{"formula": "MgCd2ZnTe4", "sg": "I-42m, tetragonal", "xc": "r²SCAN+rVV10", "shear modulus [GPa]": 15, "Young's modulus [GPa]": 41}